According to DFT (r2SCAN), substitutional In on the Al site (In(Al)) (next to 8 Al and 3 Mn) in gamma2-Al8Mn5 (sublattice concentration 1/16) has a substitution energy of 0.85 eV.

According to HISS, the (110) surface of Zn4La (space group Cmcm) (15.9 Å thick film) (remark: doubtful: it includes the strain energy of another functional's geometry) has an E_surf of 1.05 J m-2.